First-principles data

Within RPBE ΔSCF on r²SCAN+rVV10 geometries, a Co atom (bonded to 4 C, and to N and 2 Ta of the surface) of intact adsorbed CoCp2 on uncovered, distorted (100) face of TaN in its cubic phase (coverage 0.65 per nm²) (remark: its lab check passed, but had no case like this; the thin slab distorts; the surface is metastable, as it has a lower form; partly dissociated, with a bond stretched by over 18%; the slab is probably too thin, so it may be 0.4 eV off; its calibration, in a metal, may not carry over; less sure for a transition metal in a compound) is found to have a core-level Co 2p3/2 binding energy (from the Fermi level, calibrated to one measured line) of 778.03 eV.

Within PBEsol ΔSCF on r²SCAN+rVV10 geometries, a surface Co atom (bonded to 9 Co, and to Br of the adsorbate; level with the adsorbate-free surface's top heavy atom; one of 8 alike) beside reacted SiBr4 (split into BrSi (on Co) and 3 × Br (on Co)) on Co(0001) (clean surface) (coverage 1.19 per nm²) (remark: its lab check passed, but had no case like this; its calibration, in a metal, may not carry over; other products may be lower; about the mean of a spin-split line) is found to have a core-level Co 2p3/2 binding energy (from the Fermi level, calibrated to one measured line) of 778.16 eV.